hexagonal Hf (hafnium) in P6₃/mmc, Cl bound to a monovacancy, vacancies in thermal equilibrium, HCl and H₂ partial pressures of 1 bar each, neglecting compound formation / r2SCAN+rVV10 on rescaled r2SCAN geometries (remark: not checked against measurements) / log10 of the chlorine solubility (atoms per host atom) at 100 °C -25.0 / log10 of the chlorine solubility (atoms per host atom) at 400 °C -15.7 / log10 of the chlorine solubility (atoms per host atom) at 800 °C -11.3